hexagonal Pd2Pb3 (P63/mmc)
functional: rVV10
formation energy: -0.19 eV/atom

cubic Mg4Ta4FeRu3Ni4 (P-43m)
functional: PBEsol
volume: 14.1 Å³/atom

trigonal KMgBiBr6 (P312), P = 3 GPa
functional: r2SCAN
remark: doubtful
hole mass (harmonic mean over directions): 2.503 m_e

monoclinic HfZr3Ni2Ge2Si2 (Cm), P = 5 GPa
functional: PBEsol
calculated band gap: 0.00 eV

tetragonal Ga4C2SSe (I-4)
functional: optB88-vdW
mean electron effective mass: 0.21 m_e

Ca2SnI6 (R-3m)
functional: r2SCAN
remark: doubtful
hole mass (harmonic mean over directions): 1.864 m_e

monoclinic BaLaFeSnO6 (Pc), at the lattice parameters of SrLaFeSnO6
functional: PET-OMat-S (machine-learned potential)
shear modulus (Hill average): 73.06 GPa
Young's modulus (Hill average): 191.7 GPa
Poisson's ratio (Hill average): 0.312
longitudinal speed of sound in a polycrystal: 6.227 km/s
transverse speed of sound in a polycrystal: 3.256 km/s
elastic Debye temperature: 459.1 K

D022 TaPd3 (I4/mmm)
functional: PBEsol
density of states within about 0.2 eV of the Fermi level: 0.354 states/eV per atom
mean Fermi velocity: 5.335 10⁵ m/s
shear modulus (Hill average): 100.2 GPa
Young's modulus (Hill average): 263.9 GPa
elastic constant C11: 322.5 GPa
elastic constant C12: 213.7 GPa